Ag2CdSnS4 (I-42m), S vacancy by r2SCAN+rVV10 with HSE06 band edges → luminescence band width at 300 K for capture of a hole by the defect with charge +1 0.26 eV
fergusonite lanthanum niobate (C2/c, #15), chromium substitutional on niobium (CrNb) by r2SCAN with HSE06 band edges (remark: Its formation energy is below zero at every Fermi level, so either the crystal takes up this defect in bulk, or a competing phase that would limit it isn't listed) → free-to-bound emission linewidth at 300 K (electron capture in charge state +1) 0.69 eV
m-hafnia, chromium interstitial (Crᵢ) by HSE06 → free-to-bound emission linewidth at 300 K (electron capture in charge state +3) 0.77 eV
Y3ONS2 (C2/m), S vacancy, site 4i at 0.22 0 0.15 by r2SCAN with HSE06 band edges (remark: further charges may be stable) → free-to-bound emission linewidth at 300 K (electron capture in charge state +2) 0.43 eV
B3 O8 Rb2 Sb1 (P2₁/c, #14), beryllium substitutional on boron (BeB), atomic position 4e: 0.1, 0.17, 0.71 by r2SCAN with HSE06 band edges → free-to-bound emission linewidth at 300 K (electron capture in charge state 0) 0.89 eV
tetragonal lanthanum vanadate, zirconium substitutional on lanthanum (Zr_La) by r2SCAN with HSE06 band edges (remark: further charges may be stable) → luminescence band width at 300 K for capture of a hole by the defect with charge 0 0.74 eV
K₂Pb(SO₄)₂ (potassium lead sulfate) (R-3m, #166), barium substitutional on potassium (BaK) by r2SCAN with HSE06 band edges (remark: further charges may be stable) → luminescence band width at 300 K for capture of a hole by the defect with charge 0 0.73 eV
B6 O18 Rh1 Sr6 Y1 (R-3, #148), lithium substitutional on strontium (LiSr) by r2SCAN with HSE06 band edges (remark: further charges may be stable) → free-to-bound emission linewidth at 300 K (electron capture in charge state 0) 0.72 eV